orthorhombic Ba3Mg6CuAg2In3 (Fmm2, No. 42) | DFT-LDA (remark: doubtful: it includes the strain energy of another functional's geometry) | mixing enthalpy with respect to I4mm BaMg2AgIn and I4mm BaMg2CuIn 0.234 meV per atom